Calculated properties

According to r2SCAN with HSE06 band edges, W at the Ta position (W_Ta) in BiTa7O19 (space group P-6c2) (Wyckoff 2c, x = 1/3, y = 2/3, z = 0) has a number of unpaired electrons (q = +1) of 0.00, a number of unpaired electrons (q = 0) of 1, a number of unpaired electrons (q = -1) of 2 and a number of unpaired electrons (q = -2) of 3.
At the r2SCAN with HSE06 band edges level, an Al vacancy (V_Al) in iron trialuminide (space group P42/mnm) (Wyck. 4c, x/a = 0, y/b = 0.5, z/c = 0) (remark: further charges may be stable) shows a number of unpaired electrons (q = -2) of 1.
According to r2SCAN with HSE06 band edges, C at the N position (C_N) in ordered Sc0.125Al0.875N (space group Cm) (site 4b, x/a = 0.03, y/b = 0.26, z/c = 0.18) (remark: further charges may be stable) has a number of unpaired electrons (q = +3) of 0.00, a number of unpaired electrons (q = +1) of 0.00, a number of unpaired electrons (q = 0) of 1 and a number of unpaired electrons (q = -1) of 0.00.
According to r2SCAN with HSE06 band edges, a Hf interstitial (Hf_i) in barium hexafluorohafnate (space group Cmme) (remark: further charges may be stable) has a number of unpaired electrons (q = +4) of 0.00, a number of unpaired electrons (q = +3) of 1, a number of unpaired electrons (q = +2) of 0.00 and a number of unpaired electrons (q = +1) of 1.
At the r2SCAN with HSE06 band edges level, interstitial Ag (Ag_i) in monoclinic hafnium oxide (space group P21/c) (remark: further charges may be stable) shows a number of unpaired electrons (q = +3) of 0.00, a number of unpaired electrons (q = +2) of 1, a number of unpaired electrons (q = +1) of 0.00 and a number of unpaired electrons (q = -1) of 0.00.
According to r2SCAN with HSE06 band edges, interstitial Li in Ta2O5 (space group Cm) (remark: further charges may be stable) has a number of unpaired electrons (q = +1) of 0.00 and a number of unpaired electrons (q = 0) of 1.
At the r2SCAN with HSE06 band edges level, Sr at the Rb position (Sr_Rb) in RbHfF5 (space group Cmce) (remark: further charges may be stable) shows a number of unpaired electrons (q = +1) of 0.00 and a number of unpaired electrons (q = 0) of 1.
According to r2SCAN with HSE06 band edges, Mn on Sr's site in delta′-SrSiO3 (space group P21/c) (site 4e at 0.26 0.59 0.34) (remark: further charges may be stable) has a number of unpaired electrons (q = +2) of 3, a number of unpaired electrons (q = +1) of 4, a number of unpaired electrons (q = 0) of 5 and a number of unpaired electrons (q = -2) of 5.
According to r2SCAN with HSE06 band edges, Al at the Zn position (Al_Zn) in minrecordite (CaZn(CO3)2) (remark: further charges may be stable) has a number of unpaired electrons (q = +1) of 0.00 and a number of unpaired electrons (q = 0) of 1.
According to r2SCAN with HSE06 band edges, K at the Ba position (K_Ba) in Ba2HfO4 (space group I4/mmm) has a number of unpaired electrons (q = +1) of 0.00, a number of unpaired electrons (q = 0) of 1 and a number of unpaired electrons (q = -1) of 0.00.
According to r2SCAN with HSE06 band edges, Cl at the O position (Cl_O) in Y(SeO3)F (space group P21/m) (2e site (0.08, 0.25, 0.48)) has a number of unpaired electrons (q = +1) of 0.00, a number of unpaired electrons (q = 0) of 1 and a number of unpaired electrons (q = -1) of 0.00.
At the r2SCAN+rVV10 with HSE06 band edges level, an As vacancy (V_As) in CaAl2Si2-type BaMg2As2 (remark: further charges may be stable) shows a number of unpaired electrons (q = +2) of 1 and a number of unpaired electrons (q = +1) of 0.00.
At the r2SCAN+rVV10 with HSE06 band edges level, N at the Se position (N_Se) in Cs2Ac2ZrSe6 (space group C2/m) (lattice site 4i, frac. coords [0.23, 0, 0.31]) shows a number of unpaired electrons (q = +2) of 1, a number of unpaired electrons (q = +1) of 0.00, a number of unpaired electrons (q = 0) of 1 and a number of unpaired electrons (q = -1) of 0.00.
According to r2SCAN with HSE06 band edges, a Mg vacancy (V_Mg) in CaMgGe2O6 (space group C2/c) (remark: further charges may be stable) has a number of unpaired electrons (q = +3) of 1, a number of unpaired electrons (q = +2) of 2, a number of unpaired electrons (q = -1) of 1 and a number of unpaired electrons (q = -2) of 0.00.
According to r2SCAN with HSE06 band edges, a Mg interstitial (Mg_i) in wolframite-type magnesium molybdate (remark: further charges may be stable) has a number of unpaired electrons (q = +2) of 0.00 and a number of unpaired electrons (q = +1) of 1.
According to r2SCAN with HSE06 band edges, N at the O position (N_O) in lithium orthoantimonate (space group P2/c) (4g (0.28, 0.4, 0.51)) has a number of unpaired electrons (q = +1) of 2, a number of unpaired electrons (q = 0) of 1 and a number of unpaired electrons (q = -1) of 0.00.
At the r2SCAN with HSE06 band edges level, Ni at the Mg position (Ni_Mg) in MgAl2SiN4 (space group I-42m) shows a number of unpaired electrons (q = +2) of 2, a number of unpaired electrons (q = +1) of 3, a number of unpaired electrons (q = 0) of 2 and a number of unpaired electrons (q = -1) of 1.
According to r2SCAN with HSE06 band edges, Si at the Sb position (Si_Sb) in CsSb(PO4)2 (space group P-3) (remark: further charges may be stable) has a number of unpaired electrons (q = 0) of 1 and a number of unpaired electrons (q = -1) of 0.00.
According to r2SCAN with HSE06 band edges, Nb at the Zr position (Nb_Zr) in ordered Hf0.875Zr0.125O2 (space group P1) has a number of unpaired electrons (q = +1) of 0.00, a number of unpaired electrons (q = 0) of 1 and a number of unpaired electrons (q = -1) of 2.
According to r2SCAN with HSE06 band edges, an O vacancy (V_O) in ZnGaAlO4 (space group Imma) (lattice site 8i, frac. coords [0.23, 0.25, 0.02]) (remark: further charges may be stable) has a number of unpaired electrons (q = +2) of 0.00, a number of unpaired electrons (q = +1) of 1 and a number of unpaired electrons (q = 0) of 0.00.
At the r2SCAN with HSE06 band edges level, O vacancy in SrGa12O19 (space group P63/mmc) (site 6h at 0.82 0.64 0.25) (remark: further charges may be stable; By its imaginary polar vibration the perfect crystal would distort at 0 K, and these numbers are for the undistorted form) shows a number of unpaired electrons (q = +2) of 0.00, a number of unpaired electrons (q = +1) of 1 and a number of unpaired electrons (q = 0) of 0.00.
According to r2SCAN with HSE06 band edges, C at the O position (C_O) in γ-yttrium disilicate (space group P21/c) (Wyckoff position 2a (0, 0, 0)) (remark: further charges may be stable) has a number of unpaired electrons (q = +4) of 0.00, a number of unpaired electrons (q = 0) of 2, a number of unpaired electrons (q = -1) of 1 and a number of unpaired electrons (q = -2) of 0.00.
At the r2SCAN with HSE06 band edges level, Si at the Al position (Si_Al) in huntite-type holmium aluminum borate shows a number of unpaired electrons (q = +1) of 0.00, a number of unpaired electrons (q = 0) of 1 and a number of unpaired electrons (q = -1) of 0.00.
At the r2SCAN with HSE06 band edges level, Mn at the Zn position (Mn_Zn) in Zn4P6N12S (space group I-43m) (remark: Its formation energy is below zero at every Fermi level, so either the crystal takes up this defect in bulk, or a competing phase that would limit it isn't listed) shows a number of unpaired electrons (q = +2) of 3, a number of unpaired electrons (q = +1) of 4, a number of unpaired electrons (q = 0) of 5 and a number of unpaired electrons (q = -1) of 4.
According to r2SCAN with HSE06 band edges, F on O's site in BaMg3(CO3)4 (space group R32) (site 9e at 0.87 0 0.5) has a number of unpaired electrons (q = +1) of 0.00, a number of unpaired electrons (q = 0) of 1 and a number of unpaired electrons (q = -1) of 0.00.
At the r2SCAN with HSE06 band edges level, a Pd interstitial (Pd_i) in Li2PdO2 (space group Immm) shows a number of unpaired electrons (q = +2) of 2, a number of unpaired electrons (q = +1) of 1, a number of unpaired electrons (q = 0) of 0.00 and a number of unpaired electrons (q = -2) of 2.
According to r2SCAN with HSE06 band edges, O at the F position (O_F) in KBi4F13 (space group I-4) (Wyck. 2c, x/a = 0, y/b = 0.5, z/c = 0.25) (remark: further charges may be stable) has a number of unpaired electrons (q = +3) of 0.00, a number of unpaired electrons (q = +1) of 0.00, a number of unpaired electrons (q = 0) of 1 and a number of unpaired electrons (q = -1) of 0.00.
According to r2SCAN with HSE06 band edges, Li at the Ca position (Li_Ca) in Ba3Ca2Si2N6 (space group C2/c) (remark: further charges may be stable) has a number of unpaired electrons (q = 0) of 1 and a number of unpaired electrons (q = -1) of 0.00.
At the r2SCAN with HSE06 band edges level, P at the O position (P_O) in β-gallium oxide (space group C2/m) (lattice site 4i, frac. coords [0.5, 0, 0.76]) (remark: further charges may be stable) shows a number of unpaired electrons (q = +3) of 0.00, a number of unpaired electrons (q = +1) of 0.00, a number of unpaired electrons (q = 0) of 1 and a number of unpaired electrons (q = -1) of 0.00.
According to r2SCAN with HSE06 band edges, Li on Be's site in BeGeN2 (space group Pna21) (remark: further charges may be stable) has a number of unpaired electrons (q = 0) of 1 and a number of unpaired electrons (q = -1) of 0.00.
At the r2SCAN with HSE06 band edges level, a Hf vacancy (V_Hf) in hafnium oxysulfide (space group P213) (remark: further charges may be stable) shows a number of unpaired electrons (q = +2) of 0.00, a number of unpaired electrons (q = 0) of 0.00, a number of unpaired electrons (q = -3) of 1 and a number of unpaired electrons (q = -4) of 0.00.
At the r2SCAN with HSE06 band edges level, F at the O position (F_O) in LiPrO2 (space group P21/c) (4e site (0.07, 0.63, 0.8)) (remark: further charges may be stable) shows a number of unpaired electrons (q = +1) of 0.00 and a number of unpaired electrons (q = 0) of 1.